Task: estimate the r2SCAN meta-GGA result for the Σ41 (443)[1-10] symmetric tilt grain boundary in CsCl-type RhAl (remark: a lower structure may exist).
Answer: radius of the largest empty sphere, measured to the nearest atom center 2.16 Å

Task: estimate the RPBE//rev-vdW-DF2 result for conversion of the ring species cyclo[C(CH2CH3)CH2CH2CHCHCH]* to cyclo[C(CH2CH3)CH2CHCHCHCH]* with release of H* onto Ru(0001) (remark: not checked against measurements).
Answer: ΔE_rxn (species adsorbed separately) -0.55 eV